## layer of (001)-oriented m-HfO₂ with an amorphous SiO₂ underlayer, O atom (bonded to 2 Si at 1.63 Å with an angle of 135°; 4.8 Å from the defect's centre; 4.0 Å into the amorphous SiO2 from the interface) at an O vacancy (charge 0; 3.5 Å into the amorphous SiO2 from the interface) in a stack
HSE06 results
remark: one small model of the interface
ground-state intrinsic atomic orbital (IAO) charge on the oxygen atom: -0.92 e

## a-Al₂O₃/a-SiO₂ stack, O atom (bonded to 3 Al at 1.77 to 1.88 Å; 2.3 Å from the defect's centre; 3.7 Å into the amorphous Al2O3 from the interface) at interstitial H (charge -1; 2.2 Å into the amorphous Al2O3 from the interface) in a stack
HSE06 results
remark: one small model of the interface; includes a wider rearrangement of the stack
ground-state intrinsic atomic orbital (IAO) charge on the oxygen atom: -0.91 e

## a-Al₂O₃/a-InGaZnO₄ stack, O atom (bonded to 3 Al at 1.76 to 1.89 Å; 2.7 Å from the defect's centre; 2.4 Å into the amorphous Al2O3 from the interface) at an O vacancy (charge +2; 2.0 Å into the amorphous Al2O3 from the interface) in a stack
HSE06 results
remark: one small model of the interface; includes a wider rearrangement of the stack
ground-state intrinsic atomic orbital (IAO) charge on the oxygen atom: -0.90 e

## ZrO₂/SiO₂ gate stack on Si(001), O atom (bonded to 1 Si at 1.60 Å and 1 Zr at 1.97 Å with an angle of 144°; 0.4 Å into the amorphous SiO2 from the SiO2/ZrO2 interface nearest the channel's lower face) in a stack
HSE06 results
remark: one small model of the interface
ground-state intrinsic atomic orbital (IAO) charge on the oxygen atom: -0.86 e

## 4H-SiC(112̄0) with an overlayer of SiO₂, O atom (bonded to 2 Si at 1.62 to 1.63 Å with an angle of 139°; 3.2 Å from the defect's centre; 3.5 Å into the amorphous SiO2 from the interface) at interstitial C (charge -1; spin moment 1 μB; 4.5 Å into the amorphous SiO2 from the interface) in a stack
HSE06 results
remark: one small model of the interface
ground-state intrinsic atomic orbital (IAO) charge on the oxygen atom: -0.92 e

## SiO₂/Si(001), O atom (bonded to 2 Si at 1.62 to 1.65 Å with an angle of 137°; 2.0 Å from the defect's centre; 1.9 Å into the amorphous SiO2 from the interface) at a Si dangling bond (backed by three O) with added F (charge 0; 2.9 Å into the amorphous SiO2 from the interface) in a stack
HSE06 results
remark: one small model of the interface
ground-state intrinsic atomic orbital (IAO) charge on the oxygen atom: -0.92 e

## aluminum-doped HfO₂/SiO₂ on (001) silicon, O atom (bonded to 2 Si at 1.62 to 1.64 Å with an angle of 157°; 2.1 Å into the amorphous SiO2 from the Si/SiO2 interface at the channel's lower face) in a stack
HSE06 results
remark: one small model of the interface
ground-state intrinsic atomic orbital (IAO) charge on the oxygen atom: -0.92 e

## amorphous HfO2 on monolayer WSe2, O atom (bonded to 5 Hf at 2.06 to 2.69 Å; 4.1 Å into the amorphous HfO2 from the interface) in a stack
HSE06 on HSE06+D3(BJ) geometries results
remark: one small model of the interface
ground-state intrinsic atomic orbital (IAO) charge on the oxygen atom: -0.81 e

## a-Al₂O₃ on (2̄01)-oriented β-Ga₂O₃, O atom (bonded to 3 Ga at 1.82 to 1.90 Å; 1.1 Å into the β-Ga2O3 from the interface) in a stack
HSE06 results
remark: one small model of the interface; the glass has partly ordered
ground-state intrinsic atomic orbital (IAO) charge on the oxygen atom: -0.75 e